r²SCAN predicts that interstitial Ru in monoclinic HfO2 [P21/c] (net spin 2 μB at charge +2 and 1 μB at charge +1) (remark: the spin is unsure; such values missed their lab check) has a structural relaxation energy of the q = +2 state from the atomic positions of the q = +1 state of 0.82 eV, a Huang-Rhys parameter for charge state +2, from the relaxed geometry of charge state +1 of 17, an effective phonon energy at charge +2, +2/+1 configuration coordinate of 39 meV, a structural relaxation energy of the q = +1 state from the atomic positions of the q = +2 state of 0.81 eV, a Huang-Rhys parameter for charge state +1, from the relaxed geometry of charge state +2 of 17 and an effective phonon energy at charge +1, +2/+1 configuration coordinate of 38 meV.